Simulation summary

Within PET-OMat-S (machine-learned potential), AuAg5Pd3Mn2 (Cm, no. 8) is found to have a GH of 38.38 GPa, a Young's modulus E in the Hill approximation of 103.2 GPa, a highest Γ-point phonon frequency of the simulation cell of 178.0 cm-1, a formation energy referenced to the C2/m phases of Mn2Pd3Au6 and Mn2Pd3Ag6 of -2.932 meV per atom, a Voigt-Reuss-Hill Poisson ratio ν_VRH of 0.344 and a polycrystalline longitudinal sound velocity of 3.899 km/s. the Al2AuCa(001) surface (Cmcm, no. 63) (film thickness 10.5 Å) was studied in DFT-PBEsol, where its density of states within about 0.2 eV of the Fermi energy equals 0.571 states/eV per atom.